Calculated properties

## one Si atom on free-standing graphene with a four-atom hole (one C and its three neighbours)
r2SCAN+rVV10 results
remark: r2SCAN+rVV10 missed the one such barrier measured; bonds of the sheet break open
energy relative to the free atom (at the transition state for passing through): -3.56 eV
energy relative to an adatom on the pristine sheet (at the transition state for passing through): -2.99 eV

## gas-phase ligand exchange AlH(CH3)2 + Si(CH3)3(N(CH3)2) → AlH(N(CH3)2)(CH3) + Si(CH3)4
transition-state theory with Eckart tunneling on PBE0-D3(BJ)//ωB97X-D3(BJ) results
remark: not checked against measurements
log10 of the rate constant in cm³ molecule⁻¹ s⁻¹ (100 °C, high-pressure limit): -25.8
log10 of the rate constant in cm³ molecule⁻¹ s⁻¹ (200 °C, high-pressure limit): -24.0
log10 of the rate constant in cm³ molecule⁻¹ s⁻¹ (300 °C, high-pressure limit): -22.8
log10 of the rate constant in cm³ molecule⁻¹ s⁻¹ (400 °C, high-pressure limit): -21.9

## a Si vacancy near the interface of HfSiO4 on Si(001), 0.4 Å into the Si from interface 1, the upper (001) face of Si against HfSiO4, at a site bonded to 2 O + 2 Si
TASK results
remark: one site in one model; includes a wider rearrangement of the stack; not converged with the cell's size; the same calculation in HSE06 missed its lab check
transition level above valence band of Si (0/-2): 0.92 eV

## a single Co adatom on two layers of pseudomorphic Pd on Ru(0001)
transition-state theory on r2SCAN+rVV10 results
remark: not checked against measurements; the added element's arrangement is assumed
rate per path of hopping in the easiest direction (25 °C): 1.4e+10 s⁻¹
rate per path of hopping in the easiest direction (100 °C): 3.6e+10 s⁻¹

## a-SiO₂ surface at a coverage of 4.1 OH/nm², band of the O-H stretch of hydrogen-bonded OH bonded to Hf and Si (one mode per cell) at the reacting site before the step O-H* + O-HfI3* → (O)2HfI2* + HI (earlier: HfI4 binds at O-H and loses I as HI), cell area 1.5 nm²
rev-vdW-DF2 results
remark: not checked against measurements; one small patch, and a learned potential made the glass
infrared intensity (per cell, field normal to the surface): 130 km/mol

## cubic hafnium carbide (HfC) in Fm3̄m, Au replacing C (Au_C)
PBEsol on r2SCAN geometries results
remark: not checked against measurements
solution energy (against bulk Au and diamond): 4.45 eV

## a 6-atom Ag cluster on hydroxylated monoclinic HfO2(-111), with 2.3 terminal OH and 2.3 bridging OH per nm², unreacted with the surface
rev-vdW-DF2 results
remark: the same calculation in r2SCAN+rVV10 missed its lab check
energy of the heaped or upright form less the flat-lying form: -0.35 eV

## hexagonal gallium mononitride, Tc on the Ga site, charge +1, spin 1/2, about Cs symmetry, nucleus: Ga with 4 N at 1.93 to 1.99 Å, 3.21 Å from the atom with the most spin, mean of 2 alike
r2SCAN on HSE06 geometries results
quadrupole coupling eQVzz/h of ⁶⁹Ga: 15.6 MHz
net spin on the atom (in its Voronoi cell): 0.011 electrons

## ABC-type thermal ALD of Ni₂Si (A = Ni(PF₃)₄, B = SiH₄, C = H₂) on the Ni-terminated δ-Ni₂Si(100) surface in the b < a < c cell setting, doses: 10 Pa for 2 s then 100 Pa for 10 s then 100 Pa for 10 s, with 5 s purges
a mean-field microkinetic model on r2SCAN+rVV10//rev-vdW-DF2 (worse than guessing on published processes) results
remark: this model missed its lab check; growth from the precursor alone may be false; saturation is unsure, as dense layers rebuild the surface; unlimited, CVD-like growth from an endless supply of gas, off the film's composition
net Ni growth per cycle (100 °C): 1.1 atoms/nm²
net Si growth per cycle (100 °C): 2.1 atoms/nm²

## Ru_1 on monolayer MoSe₂
HSE06//r2SCAN+rVV10 results
remark: the same calculation in r2SCAN+rVV10 missed its lab check on barriers
hopping diffusion barrier in the easiest direction: 0.867 eV

## delafossite platinum cobaltate, (0001)-oriented single crystal, current in the (0001) plane at 90° to [112̄0], completely diffuse boundary scattering at the surfaces
r2SCAN + a Boltzmann size-effect model results
remark: not checked against measurements; its bulk resistivity comes from a calculation that missed its lab check
square-wire resistivity at 295 K (5 nm wide): 28.1 μΩ cm
square-wire resistivity at 295 K (10 nm wide): 15.1 μΩ cm
square-wire resistivity at 295 K (20 nm wide): 8.54 μΩ cm

## Si–Ge scission in SiGe by F⁻(aq) with NH₄⁺(aq) (cluster model: SiH(OH)₂-GeH₃), associative mechanism, 3 additional explicit waters, preformed etchant complex at 1 mol/L
r2SCAN-D4/SMD//B3LYP-D4 results
remark: this method missed its lab check; the change with temperature is unreliable; ωB97M-V's barriers for Ge and SiGe are far above those from measured etch rates
log10 of the Eyring rate per bond in s⁻¹ (80 °C, 1 mol/L of preassociated etchant): 6.6

## rhombohedral indium gallium zinc oxide (ZnInGaO₄) in R3m, Ce replacing In (Ce_In), ordered cell, q = +1, no phonon-electron scattering, isotropic average
HSE06 (partly with r2SCAN force constants) + T-matrix and Boltzmann transport results
remark: the same calculation in r2SCAN missed its lab check on dopants that give free carriers; the defect's scattering is probably a little low; the real, disordered material conducts heat much less well
lattice thermal conductivity at 300 K (1e17 defects/cm³): 24.6 W/(m K)
lattice thermal conductivity at 300 K (1e18 defects/cm³): 24.6 W/(m K)
lattice thermal conductivity at 300 K (1e19 defects/cm³): 24.4 W/(m K)
lattice thermal conductivity at 300 K (1e20 defects/cm³): 22.6 W/(m K)
lattice thermal conductivity at 300 K (1e21 defects/cm³): 16.2 W/(m K)

## vacancy-compensated La-doped Pca2₁ HfO₂, La on 6.25% of cation sites and vacancies on 1.56% of O sites, biaxially strained (+1%) (111) film, single Hf₃₀La₂O₆₃ SQS, coherent polarization reversal through the tetragonal structure
r2SCAN+rVV10 results
remark: not checked against measurements
switching barrier: 79.3 meV per formula unit
energy of the reversed state relative to the start, with the dopants left in place: 43.9 meV per formula unit
spontaneous polarization (half the charge switched along c): 45.7 μC/cm²
spontaneous polarization (normal to the film): 26.3 μC/cm²

## hydroxylated (111) surface of bixbyite-type In₂O₃ with a bridging OH coverage of 3.4 nm⁻², surface In atom (bonded to 5 O, and to N of the adsorbate; 1.6 Å below the adsorbate-free surface's top heavy atom) beside the adsorbed product of the step O-H* + SiH(NMe2)3 → O-SiH(NMe2)2* + HNMe2, areal coverage of 0.56 per square nanometer
PBEsol ΔSCF on r2SCAN+rVV10 geometries results
remark: its lab check passed, but had no case like this; the product may have lower forms
core-level In 3d5/2 binding-energy shift (relative to the substrate's own line): 0.22 eV

## the reaction Si2H6* + F* → SiH3SiH2* + HF* on Si-terminated PtSi(011) (axes b < a < c) precovered with 5.1 F per nm², 1.58 nm² cell
harmonic transition-state theory on r2SCAN+rVV10//rev-vdW-DF2 results
remark: the same calculation in rev-vdW-DF2 missed its lab check on clean surfaces' barriers; the surface itself rearranges; only an estimate, as no saddle converged
log10 of the backward rate constant in s⁻¹ (300 °C, per site at unit coverages): 1.5

## Si3N4 on the polar faces of Al0.25Ga0.75N, N atom (bonded to 3 Si at 1.73 to 1.88 Å; 3.5 Å from the defect's centre; 3.7 Å into the amorphous Si3N4 from the interface at the metal face (0001) of Al0.25Ga0.75N) at an N vacancy (charge -1; 5.3 Å into the amorphous Si3N4 from the interface at the N face (000-1) of Al0.25Ga0.75N) in a stack
r2SCAN ΔSCF on HSE06 geometries results
remark: atoms' shifts narrowly missed their lab check; one small model of the interface; includes this model's interface dipole
core-level N 1s binding-energy shift (relative to the mean line inside the Al0.25Ga0.75N without the defect): -0.42 eV

## RhCl* dissociation to Rh* and Cl* on the Rh(100) surface
rev-vdW-DF2 results
remark: this method missed its lab check
activation barrier from the adsorbed reactant: 0.17 eV

## Mo(CH2CHCH2)4 adsorbed on Mo(110) precovered with 2.9 CH2CHCH2 per nm², 1.75 nm² cell
optB88-vdW//rev-vdW-DF2 results
remark: the same calculation in rev-vdW-DF2 missed its lab check on clean surfaces; the layer rearranges into a higher form than its reference, and a lower one may exist; the search may have missed a lower arrangement of the layer
adsorption energy (negative if bound): -1.13 eV

## hydrogen at the coherent interface between copper (111) and bilayer hexagonal BN, A = 0.66 nm² per solute, coincidence lattice of 1:1 surface meshes, azimuthal rotation 0°, BN strained by 0.7% and 0.7%
rev-vdW-DF2 results
remark: the same calculation in r2SCAN missed its lab check; an idealized interface, with no sites tried inside the BN; includes a transfer of charge that parted faces wouldn't have
Rice-Wang change in the work of separation per solute atom (negative if embrittling) (solute on the BN fracture surface): 2.18 eV

## MoO2Br2 adsorbed on Si-terminated Mo3Si(110) precovered with 14.8 H per nm², 1.35 nm² cell
rev-vdW-DF2 results
remark: the layer rearranges into a higher form than its reference, and a lower one may exist
Mo-O bond length within the adsorbate: 2.05 Å

## Fe on Ga's site near the interface of amorphous SiO2 on amorphous InGaZnO4, 2.6 Å into the amorphous InGaZnO4 from interface 1
TASK results
remark: one site in one model; shallow levels aren't counted
stable charge across the gap of amorphous InGaZnO4: 0.00 e

## gaseous Si(NMe2)2(OMe), name: bis(dimethylamido)(methoxo)silicon
G0W0@ωB97X-D3(BJ)//ωB97X-D3(BJ) results
remark: not checked against measurements
binding energy of occupied level 1 (counted from the highest, with levels of like energy grouped): 7.1 eV
binding energy of occupied level 2 (counted from the highest, with levels of like energy grouped): 8.7 eV
binding energy of occupied level 3 (counted from the highest, with levels of like energy grouped): 9.2 eV
binding energy of occupied level 4 (counted from the highest, with levels of like energy grouped): 10.9 eV
binding energy of occupied level 5 (counted from the highest, with levels of like energy grouped): 11.2 eV
binding energy of occupied level 6 (counted from the highest, with levels of like energy grouped): 11.4 eV

## non-crystalline In-Zn oxide of metal composition In:Zn = 5:1, In atom (bonded to 5 O; 2.88 Å from the defect) at an O vacancy holding two H (charge 0; as two H on metals; the missing O was bonded to 3 In; nearest metals In at 1.8 Å, In at 2.3 Å, In at 2.4 Å, In at 3.1 Å and In at 3.3 Å)
HSE06 on r2SCAN geometries results
remark: such values missed their lab check, which had only other elements; a learned potential made the glass
quadrupole coupling C_Q of ¹¹⁵In: -262 MHz

## (2×1)-reconstructed Si₀.₅Ge₀.₅(100) surface with each dimer atom terminated by one hydrogen atom, etch step (*Ge)2(*SiH)Ge• + HCl(g) → (*Ge)2(*SiH)GeCl + H(g) (the dangling bond taking Cl from HCl), 1.22 nm² surface cell
RPBE//r2SCAN+rVV10 results
remark: r2SCAN+rVV10 missed its lab check on barriers; one random arrangement of the alloy; semilocal DFT tends to lower or remove radicals' barriers
activation barrier (from the adsorbed state): 1.07 eV
transition-state energy (relative to the separated reactants): 1.15 eV
reverse barrier (from the adsorbed products): 0.06 eV
overall barrier (largest rise from any state to a later one, desorption included): 1.15 eV

## inward diffusion of F at the Ru/Si-terminated CsCl-type RuSi(110) surface, θ_F = 9.6 nm⁻² (7 atoms/cell), least-bound adatom, IS: lowest on-surface minimum, FS: lowest subsurface minimum at depth ≤ 2.15 Å, rest of the adlayer still adsorbed
BEEF-vdW + harmonic transition-state theory on rescaled rev-vdW-DF2 geometries and vibrations results
remark: not checked against measurements; metastable, as a structure with another adatom moved lies lower; the saddle leads to a state with a displaced host atom
log10 of the rate constant in s⁻¹ (200 °C): -29.2
log10 of the rate constant in s⁻¹ (300 °C): -21.9
log10 of the rate constant in s⁻¹ (400 °C): -16.8

## O vacancy with added NH near the interface of orthorhombic Hf₀.₅Zr₀.₅O₂(100) on amorphous Al₂O₃, distance from interface 1 into the amorphous Al₂O₃: 0.0 Å
HISS results
remark: one site in one model; a lower structure may be missing; not checked against measurements
passivation reaction energy (negative if exothermic) exchanging atoms with N2 molecules and H2 molecules (Fermi level at mid-gap of orthorhombic Hf0.5Zr0.5O2): 0.37 eV
passivation reaction energy (negative if exothermic) from NH3, releasing H2 (Fermi level at mid-gap of orthorhombic Hf0.5Zr0.5O2): 1.60 eV

## P21/c HfO₂ with 6.25% of the cations replaced by Si and 6.25% by Sn, cell and ions relaxed to zero stress, single Hf₂₈Si₂Sn₂O₆₄ SQS cell
r2SCAN+rVV10 results
density: 9.628 g/cm³
effective polar phonon frequency: 342 cm-1

## anatase titanium dioxide in I4₁/amd, vanadium replacing Ti, overall spin moment 0 μB when the defect charge is +1, 1 μB when it is 0
HSE06 + one-dimensional multiphonon theory results
remark: the carrier changes its orbital on the way; the host also self-traps holes; such values missed their lab check badly, and real capture can be far faster
direct multiphonon capture cross-section at 300 K (hole capture at charge 0): 1.1e-20 cm²
direct multiphonon capture cross-section at 150 K (hole capture at charge 0): 6.1e-21 cm²
direct multiphonon capture cross-section at 450 K (hole capture at charge 0): 2.8e-20 cm²
direct multiphonon capture coefficient at 300 K (hole capture at charge 0): 1.1e-13 cm³/s
activation energy of the capture cross-section near 300 K (hole capture at charge 0): 0.05 eV

## clean TiN(100) surface, ordered monolayer of the alkyne C8H6 (R-C≡CH → RCC* + ½ H2, R = phenyl), areal density 4.48 nm⁻², 2-molecule supercell
optB88-vdW on rev-vdW-DF2 geometries results
remark: not checked against measurements
reaction energy per molecule (from the uncoated surface and the gas, negative if favourable): -0.91 eV

## Sb_6 on clean Si(100)-p(2×2) with buckled dimers, most favorable adsorption geometry found, cluster unreacted with the surface
PBEsol results
remark: the same calculation in r2SCAN+rVV10 missed its lab check; the intact adatom is only metastable
binding energy per atom against isolated adatoms (positive if bound): 0.48 eV
energy to detach one atom as an isolated adatom: 1.48 eV

## Ge(111) capped by a monolayer of H, one on each topmost Ge, etch step (*Ge)GeH3 + H(g) → *Ge• + GeH4(g) (H• breaking the last Ge-Ge back bond), 1.25 nm² surface cell
rev-vdW-DF2//r2SCAN+rVV10 results
remark: not checked against measurements
reaction energy (from the separated reactants to the separated products): -1.20 eV
reaction energy (from the separated reactants to the adsorbed products, before desorption): -1.37 eV
desorption energy of the gaseous product: 0.17 eV